First-principles data

RbCrMo₂O₈ [P3̄]
functional: PBE+U
formation enthalpy: -2.22 eV/atom

ScInAl₂O₆ [R3]
functional: WC
remark: doubtful: it includes the strain energy of another functional's geometry
formation enthalpy: -2.78 eV/atom